First-principles data

When RbNa2Ag3Sb2 (#166) is calculated with r2SCAN+rVV10, the splitting of the top two valence bands is 0.00 eV. When Rb2Li2GeO4 (P-1) is calculated with r2SCAN meta-GGA, the splitting of the top two valence bands is 0.01 eV.